First-principles data

We ran DFT-PBEsol on MgHgTe₂ (magnesium mercury telluride) (Cm) and found that its enthalpy of formation is -0.47 eV atom⁻¹.

When Y₃Zr₂N₄ (yttrium zirconium nitride) (P3̄m1) is calculated with DFT (LDA) (remark: doubtful: it includes the strain energy of another functional's geometry), the enthalpy of formation is -1.89 eV atom⁻¹.